First-principles data

When Al12Mn5Eu2 (R-3m) is calculated with DFT-r2SCAN, the volume magnetization μ0M is 0.79 T and the DOS spin polarization at EF is -35 %.

We ran r2SCAN+rVV10 on Li3CeU3Se8 (R-3m) and found that its volume magnetization μ0M is 0.27 T and its DOS spin polarization at EF is 100 %.

When CuNiHf4As2 (Pm) is calculated with DFT-r2SCAN, the volume magnetization μ0M is 0.023 T and the DOS spin polarization at EF is 2 %.

We ran r2SCAN+rVV10 on Pt3MnBa2Sb4 (P-4m2) and found that its volume magnetization μ0M is 0.20 T and its DOS spin polarization at EF is 9 %.

When CrIn2Te4 (P-3m1) is calculated with r2SCAN+rVV10, the volume magnetization μ0M is 0.20 T and the DOS spin polarization at EF is 67 %.

When TaMgF6 (C2/m) is calculated with DFT-r2SCAN, the volume magnetization μ0M is 0.10 T.

When Co3TaSc2 (Cmmm) is calculated with DFT-r2SCAN, the volume magnetization μ0M is 0.28 T and the DOS spin polarization at EF is 60 %.

We ran DFT-r2SCAN on Rh2Pu (Fd-3m) and found that its volume magnetization μ0M is 1.06 T and its DOS spin polarization at EF is 64 %.

When Mg6ScLa5 (Cmmm) is calculated with DFT-r2SCAN, the volume magnetization μ0M is 0.005 T and the DOS spin polarization at EF is 3 %.

We ran DFT-r2SCAN on EuMg(CO3)2 (R-3) and found that its volume magnetization μ0M is 0.71 T.

We ran DFT-r2SCAN on RuCoY2Si2 (P-4m2) and found that its volume magnetization μ0M is 0.010 T and its DOS spin polarization at EF is 1 %.

We ran DFT-r2SCAN on MgCu3K4F12 (Cmmm) and found that its volume magnetization μ0M is 0.14 T and its DOS spin polarization at EF is -100 %.

When Ru3AgO12 (R3c) is calculated with DFT-r2SCAN, the volume magnetization μ0M is 0.034 T.

We ran DFT-r2SCAN on Zn2PtNi5 (Cmmm) and found that its volume magnetization μ0M is 0.35 T and its DOS spin polarization at EF is -55 %.

When Ba2PuO10P2 (C2/m) is calculated with DFT-r2SCAN, the volume magnetization μ0M is 0.10 T.

When Pd4NiFe (C2/m) is calculated with DFT-r2SCAN, the volume magnetization μ0M is 0.76 T and the DOS spin polarization at EF is -68 %.